Computed values

* orthorhombic Pt$_{5}$RuTi$_{2}$ (space group Pbam), neutral Ru on the Pt site (Ru$_{Pt}$) (site 3 of 3), relative to the pure elements, supercell of 32 atoms: DFT (PBEsol) formation energy 0.68 eV
* tetragonal Sn$_{4}$CoFe (space group I422), neutral Co vacancy defect (v$_{Co}$), relative to the pure elements, supercell of 24 atoms: vdW-DF-cx (remark: doubtful: it includes the strain energy of another functional's geometry) formation energy 0.38 eV
* HgZn3S2Se2 (space group P3m1), neutral Hg vacancy (next to 4 Se), 48-atom cell, from the pure elements: optB88-vdW (remark: doubtful: it includes the strain energy of another functional's geometry) formation energy 0.62 eV
* tetragonal Al$_{6}$PtBa (space group P4/mmm), neutral Al vacancy defect (v$_{Al}$) (5-fold site), relative to the pure elements, supercell of 32 atoms: DFT (PBEsol) formation energy 1.33 eV
* trigonal MnZr$_{3}$Sc$_{3}$As$_{2}$ (space group P31m), neutral native Zr interstitial (Zr$_{i}$), relative to the pure elements, supercell of 27 atoms: DFT (r2SCAN) (remark: doubtful: it includes the strain energy of another functional's geometry) formation energy 3.79 eV
* tetragonal GaRh$_{2}$Hf (space group P4/mmm), neutral Hf on the Rh site (Hf$_{Rh}$), relative to the pure elements, supercell of 32 atoms: hybrid DFT (HSE06) (remark: doubtful: it includes the strain energy of another functional's geometry) formation energy 2.74 eV
* monoclinic La$_{5}$Mg$_{6}$Sr (space group C2/m), neutral Mg vacancy defect (v$_{Mg}$) (next to 6 La, 6 Mg and 2 Sr), relative to the pure elements, supercell of 24 atoms: hybrid DFT (HSE06) (remark: doubtful: it includes the strain energy of another functional's geometry) formation energy 1.18 eV
* In4Ga3Sb7 (space group Imm2), neutral Sb vacancy (site 7 of 7), 28-atom cell, from the pure elements: DFT (r2SCAN) formation energy 2.56 eV
* orthorhombic SnZnO$_{3}$ (space group Pnc2), neutral O vacancy defect (v$_{O}$) (site 2 of 4), relative to the pure elements, supercell of 40 atoms: DFT (r2SCAN) formation energy 3.70 eV
* hexagonal Al$_{2}$PtHf$_{6}$ (space group P-62m), neutral Hf vacancy defect (v$_{Hf}$) (12-fold site), relative to the pure elements, supercell of 27 atoms: PET-OMat-S (machine-learned potential) formation energy 2.31 eV
* HfTi2O6 (space group Cm), neutral Ti vacancy (site 2 of 2), 36-atom cell, from the pure elements: r2SCAN+rVV10 formation energy 16.30 eV
* trigonal Sn$_{2}$CoTa$_{6}$ (space group P31m), neutral Ta on the Sn site (Ta$_{Sn}$), relative to the pure elements, supercell of 27 atoms: DFT (PBEsol) formation energy 1.31 eV
* rhombohedral NbTa$_{2}$TiC$_{3}$ (space group R3m), neutral C vacancy defect (v$_{C}$) (next to 3 Nb and 3 Ta), relative to the pure elements, supercell of 28 atoms: mBEEF (remark: doubtful: it includes the strain energy of another functional's geometry) formation energy 1.79 eV
* Ti2ZrMoC4 (space group R3m), neutral C vacancy (next to 3 Mo and 3 Ti), 32-atom cell, from the pure elements: hybrid DFT (HSE06) (remark: doubtful: it includes the strain energy of another functional's geometry) formation energy -0.28 eV
* hexagonal MoNbS$_{2}$Se$_{2}$ (space group P-6m2), neutral Se vacancy defect (v$_{Se}$), relative to the pure elements, supercell of 24 atoms: DFT-LDA (remark: doubtful: it includes the strain energy of another functional's geometry) formation energy 3.36 eV
* tetragonal Rh$_{2}$RuTa (space group P4/mmm), neutral H interstitial (H$_{i}$), relative to the pure elements, supercell of 32 atoms: DFT (r2SCAN) formation energy -0.23 eV
* MgPb4S5 (space group Immm), neutral Pb vacancy (site 2 of 2), 30-atom cell, from the pure elements: hybrid DFT (HSE06) (remark: doubtful: it includes the strain energy of another functional's geometry) formation energy 2.45 eV
* tetragonal Ga$_{4}$Pt$_{3}$RhCa$_{2}$ (space group P-4m2), neutral Pt vacancy defect (v$_{Pt}$) (4-fold site), relative to the pure elements, supercell of 30 atoms: hybrid DFT (HSE06) (remark: doubtful: it includes the strain energy of another functional's geometry) formation energy 2.32 eV
* EuCl2 (space group Pnma), neutral Cl vacancy (12-fold site), 24-atom cell, Eu-rich: MACE-MPA-0 (machine-learned potential) formation energy -0.16 eV
* monoclinic TaSi$_{7}$C$_{8}$ (space group Cm), neutral Ta on the Si site (Ta$_{Si}$) (site 7 of 7), relative to the pure elements, supercell of 32 atoms: MS0 (remark: doubtful: it includes the strain energy of another functional's geometry) formation energy 3.29 eV
* triclinic In$_{7}$P$_{2}$Sb$_{5}$ (space group P1), neutral In vacancy defect (v$_{In}$) (site 2 of 7), relative to the pure elements, supercell of 28 atoms: hybrid DFT (HSE06) (remark: doubtful: it includes the strain energy of another functional's geometry) formation energy 3.48 eV
* WMo5Ir4Pt2 (space group Pmm2), neutral Mo vacancy (site 1 of 5), 48-atom cell, from the pure elements: DFT (PBEsol) formation energy 2.77 eV
* cubic BiCa$_{2}$O$_{4}$ (space group Fd-3m), neutral Bi vacancy defect (v$_{Bi}$), relative to the pure elements, supercell of 56 atoms: MACE-MPA-0 (machine-learned potential) formation energy 7.50 eV
* tetragonal GaZn$_{7}$Ca$_{2}$ (space group P-4m2), neutral native Ga interstitial (Ga$_{i}$), relative to the pure elements, supercell of 30 atoms: hybrid DFT (HSE06) (remark: doubtful: it includes the strain energy of another functional's geometry) formation energy 1.64 eV